Simulation summary

- InGaZnO$_{4}$ (amorphous, low density, 5.24 g/cm³), O atom (neighbours Ga at 1.80 Å (which has 4 O), Zn at 1.92 Å (4 O), Zn at 1.94 Å (2 O); 2.68 Å from the defect) at an O vacancy (charge 0; the missing O was bonded to 1 Ga and 2 Zn; nearest metals Zn at 1.4 Å, Zn at 1.6 Å, Ga at 1.6 Å, Zn at 3.5 Å and Ga at 3.6 Å), 1 eV broadening applied, energy calibrant: measured ZnO peak: r2SCAN with half a core hole (remark: such values missed their lab check; a learned potential made the glass) O K-edge onset energy (σ = 0.25 Mb) 531.89 eV, intensity-weighted mean energy of the O K-edge absorption (528–548 eV) 538.84 eV, O K-edge XAS peak position (1st of 2 peaks) 534.4 eV, E$_{peak}$ (O K-edge XAS, 2nd of 2 peaks) 536.8 eV